Calculated properties

A defect pair of beryllium substituting for gallium and an arsenic vacancy in zinc-blende GaAs (charge +1, spin 1/2, about Cs symmetry, nucleus: As with 4 Ga at 2.45 to 2.47 Å, 2.46 Å from the atom with the most spin, mean of 2 alike) was studied in HSE06 (remark: this charge is never the stable one; the isotropic part lacks core polarization; in a test radical the isotropic part was over 25% off the all-electron value), where its ⁷⁵As isotropic hfcc equals 31.5 MHz and its axial hyperfine interaction parameter b for ⁷⁵As (where A∥ = a + 2b) equals 12.6 MHz.